[r²SCAN] TaRu2P (space group Cmcm): DOS(EF) (with SOC) = 0.37 per eV per atom, atomization energy per atom with SOC = 6.39 eV atom⁻¹